Simulation summary

Formula; Symmetry; Case; Functional; Remark; Result
In2CN2O2; P63/mmc, hexagonal; -; BEEF-vdW; -; compression modulus 121 GPa
InMnVBr6; P312; -; optB86b-vdW; -; magnetic moment per atom 0.78 μB/atom
C5H10N2Te2; C2/c, monoclinic; under an applied pressure of 6 GPa; rVV10; -; harmonic average of the effective mass of holes over crystal directions 0.761 m₀
BaSr2Ti3O9; P4/mmm, tetragonal; (100) biaxial strain, ε∥ = +3%, ε⊥ = 0; PBEsol; -; "lowest zone-centre optic mode frequency (negative when imaginary) -259.6 cm^-1; ε∞ (isotropic average) 6.629; directionally averaged long-wavelength refractive index 2.575"
Sn2HfPbO6; P4mm, tetragonal; -; PBEsol; -; cell volume per atom 13.8 A^3/atom
MnGaAl3; Imma, orthorhombic; AFM stacking of FM (110) layers; PBEsol; -; magnetic moment per atom 0.00 μB/atom
SnSiSSe3; P21/m, monoclinic; -; r²SCAN+D3(BJ); -; calculated smallest direct gap 1.012 eV
C7H9NO6S; P-1, triclinic; -; rVV10; without LO-TO splitting; highest Γ-point phonon frequency 3133 cm^-1
C2I4O2Pt2; C2/c, monoclinic; -; HSE06+D3; -; calculated band gap 2.70 eV
YCr2Si2; I4/mmm; +1% biaxial strain in the (001) plane; r2SCAN; -; magnetic moment per atom 0.00 μB/atom
Mg6GeO8; Fm-3m, cubic; (001) plane strained biaxially by -0.8%; BLYP; doubtful; harmonic average of the effective mass of holes over crystal directions 1.594 m₀
ordered Sn0.375Ge0.625; P-43m, cubic; -; PBEsol; without LO-TO splitting; highest Γ-point phonon frequency 246 cm^-1